crystal  functional  O-Sn bond length (3 nearest Sn atoms) [Å]  longitudinal force constant ΦL(O–Sn) for the 3 Sn atoms nearest to O [eV/Å²]  nearest-neighbour oxygen–oxygen separation [Å]  O–O bond-stretching force constant k (closest O atom) [eV/Å²]
rutile tin(IV) oxide  r2SCAN  2.07  7.8  2.62  4.7